crystal; symmetry; case; method; remark; smallest-magnitude principal value of the ²⁹Si hyperfine tensor [MHz]; middle principal silicon-29 HFC value by magnitude [MHz]; largest-magnitude principal value of the ²⁹Si hyperfine tensor [MHz]
Si; -; complex of substitutional zinc and substitutional zinc, charge -1, spin 1/2, about C2h symmetry, nucleus: Si with 4 Si at 2.34 to 2.36 Å, 2.34 Å from the atom with the most spin, mean of 4 alike; hybrid DFT (HSE06); "probably depends on the cell's size; the isotropic part lacks core polarization"; -3.28; 3.81; 4.17
4H-SiC; P63mc; Zn on Si's site, 4H polytype, charge -1, spin 1/2, on the hexagonal site of Si, about Cs symmetry, nucleus: Si with 4 C at 1.86 to 1.90 Å, 1.86 Å from the atom with the most spin, mean of 2 alike; hybrid DFT (HSE06); the isotropic part lacks core polarization; 25.1; 26.5; 27.9
β-Si3N4; P63/m; interstitial Si, charge +3, spin 1/2, about Cs symmetry, nucleus: Si with 3 N at 1.74 to 1.93 Å and 1 Si at 2.46 Å, part of the defect and with the most spin; hybrid DFT (HSE06); the isotropic part lacks core polarization; -1322; -1332; -1475
quartz (O2Si); P3221, trigonal; oxygen divacancy, charge +1, spin 1/2, about C1 symmetry, nucleus: Si with 4 O at 1.58 to 1.81 Å, part of the defect, 4.85 Å from the atom with the most spin; hybrid DFT (HSE06); "this charge is never the stable one; the isotropic part lacks core polarization"; -0.24; 0.26; 0.27